First-principles data

[PBE] Cu₃In₂AlO₆ [C2/m], at a pressure of 12 GPa (remark: doubtful): orientationally averaged effective hole mass (harmonic average) = 2.426 m0
[rev-vdW-DF2] ordered W₀.₅Mo₀.₅Se₀.₅Te₁.₅ [P3m1] (remark: doubtful): orientationally averaged effective hole mass (harmonic average) = 1.514 m0